Simulation summary

non-crystalline InGaZnO4, O atom (bonded to 2 Ga and 1 Zn; to 1 In, 2 Ga and 1 Zn without the defect; 3.92 Å from the defect) at interstitial H (charge +1; as a hydroxyl; nearest metals Ga at 2.4 Å, Ga at 2.5 Å, Zn at 2.7 Å, Ga at 3.0 Å and Ga at 3.1 Å) by HSE06 on r²SCAN geometries (remark: such values missed their lab check; a learned potential made the glass) -> NQCC C_Q for ¹⁷O 4.84 MHz
amorphous In-Ga-Zn oxide (In:Ga:Zn = 2:1:1), O atom (bonded to 3 In and 1 Zn at 2.00 to 2.31 Å), defect-free, quenched sample 2 by LAK on r²SCAN geometries (remark: such values missed their lab check; a learned potential made the glass) -> NQCC C_Q for ¹⁷O -1.63 MHz